BaSrHfSnO6 in F-43m was studied in r2SCAN, where its E above hull equals 19 meV atom⁻¹, its atomisation energy per atom equals 6.11 eV/atom, its theoretical density equals 7.33 g cm⁻³ and its heat of formation with spin-orbit effects included equals -3.056 eV/atom.

Within r2SCAN, Gd3WO6Cl3 in P6_3/m (calculated at 300 K) is found to have a κ_lat (a axis) of 1.5 W/mK, a κL,b of 1.5 W/mK and a lattice thermal conductivity along the c axis of 3.4 W/mK.